r²SCAN run on InGaZnO4 quenched into the amorphous state at 3 K ps⁻¹, O atom (bonded to 1 In, 1 Ga and 1 Zn; 2.83 Å from the defect) at interstitial H (charge +1; as a hydroxyl; nearest metals Zn at 2.4 Å, Zn at 2.5 Å, In at 2.6 Å, Ga at 2.9 Å and In at 3.0 Å) (remark: not checked against measurements; a learned potential made the glass; includes a lasting rearrangement of the glass; without the cell's charged background, about 0.2 eV higher per unit of positive charge; with the core hole its sign may differ) finished: O 1s binding energy shift without final-state effects, relative to the O average in the defect-free film = -0.35 eV, O 1s BE shift (initial state only, same atom, defective minus pristine) = -0.09 eV